Calculated properties

SCAN predicts that Cl substituting for B in AlB2-type VB2 (P6/mmm) (1 in 16) (remark: doubtful: it includes the strain energy of another functional's geometry) has an energy of substitution of 8.72 eV.

r2SCAN+D3(BJ) predicts that a Cl-for-Se substitution (Cl(Se)) in HfTaS2Se2 (P-3m1, No. 164) (1 out of 8) has an electronic DOS in a window of about ±0.4 eV centered on the Fermi energy of 0.292 states/eV per atom.

HISS gives an Al-for-Ga substitution (Al(Ga)) in Ti4GaSn (P-6m2, No. 187) (1 out of 6) an electronic DOS in a window of about ±0.4 eV centered on the Fermi energy of 0.450 states/eV per atom.

HSE06 gives a La-for-Y substitution (La(Y)) (site 1 of 2) in Y3Sc2InN6 (C2/m, No. 12) (1 out of 9) (remark: doubtful: the cells may differ in a second way, such as a distortion that only some of them made, so their differences needn't come from the stated change) an energy of substitution of 1.85 eV.

r2SCAN+rVV10 predicts that the neutral Fr self-interstitial (Fr(i)) in FrMnO6At (P312, No. 149) (27-atom host supercell, chemical potentials taken from the elemental phases) (remark: not the ground state; doubtful: it includes the strain energy of another functional's geometry) has a defect formation enthalpy ΔH_f of -2.60 eV.

r2SCAN predicts that a two-dimensional (2D) nanosheet of CrSeI (P2_1/m, No. 11) (1-layer slab) has a total magnetic moment per atom of 1.00 μ_B/atom.

HSE06 gives the (001) surface of Pt4NiCu4 (I4/mmm) (7.3 Å film) a theoretical E_gap of 0.00 eV.

r2SCAN+SOC gives Y2Ge2Bi (P4/mbm, No. 127) an electronic DOS in a window of about ±0.4 eV centered on the Fermi energy of 0.515 states/eV per atom.

r2SCAN gives the ordered Ga0.75Al0.25P0.25Sb0.75 (11-20) surface (P3m1, No. 156) (film thickness 8.4 Å) a conduction band minimum below the vacuum level of 3.87 eV.

r2SCAN+rVV10 gives a Pd-for-Co substitution (Pd(Co)) (11-fold site) in CaCo6As4 (P-6m2, No. 187) (1 out of 18) an electronic DOS in a window of about ±0.4 eV centered on the Fermi energy of 0.652 states/eV per atom.

PET-OMat-S (machine-learned potential) predicts that Ir4CuPd3 (C222, No. 21) has a transverse acoustic velocity v_T in polycrystalline form of 2.446 km/s and a θ_D^el of 335.6 K.

HISS predicts that the Sc4C2F (11-20) surface (R-3m, No. 166) (film thickness 8.2 Å) has a theoretical E_gap of 0.00 eV.